Computed values

1. 2H-AlN, substitutional Re on the Al site (Re_{Al}), charge +3, spin 1/2, about Cs symmetry, nucleus: Al with 4 N at 1.84 to 2.06 Å, 3.12 Å from the atom with the most spin, mean of 2 alike: PBEsol on HSE06 geometries aluminum-27 nuclear quadrupole coupling eQV_zz/h 16.5 MHz, integrated spin magnetization in the atom's Voronoi volume 0.004 electrons
2. α-Al2O3 [R-3c], C on Al's site next to Mg on Al's site, charge +3, spin 3/2, about C1 symmetry, nucleus: Al with 6 O at 1.83 to 2.02 Å, 2.02 Å from the atom with the most spin: DD-PBE0 on HSE06 geometries (remark: the ground state is unsure) aluminum-27 nuclear quadrupole coupling eQV_zz/h 7.34 MHz, integrated spin magnetization in the atom's Voronoi volume -0.015 electrons